FeZrO3 in R-3 / PBEsol (remark: not the ground state) / density 5.644 g/cm³ / mean distance to the nearest neighbour 2.057 Å / lattice constant a 5.382 Å / lattice constant c 13.73 Å / mean distance from the Fe site to its 6 nearest neighbours 2.119 Å
YAlO3 in C2/m / PBE / density 4.508 g/cm³ / mean distance to the nearest neighbour 1.978 Å / lattice constant a 11.39 Å / lattice constant b 3.187 Å / lattice constant c 6.873 Å / β of the conventional cell 104.6 °; vs measured: YAlO3 (orthorhombic, Pnma): density = 5.35 g/cm³ (single crystal, undoped)
InGa3NAs3 in Pmm2 / PBE / density 5.423 g/cm³ / mean distance to the nearest neighbour 2.258 Å / lattice constant a 3.960 Å / lattice constant b 7.856 Å / lattice constant c 5.540 Å / mean distance from the N site to its 4 nearest neighbours 2.151 Å
Ti5C2N3 in R-3m / PBE / density 5.168 g/cm³ / mean distance to the nearest neighbour 2.132 Å / lattice constant a 3.028 Å / lattice constant c 37.08 Å / mean distance from the Ti site to its 6 nearest neighbours 2.141 Å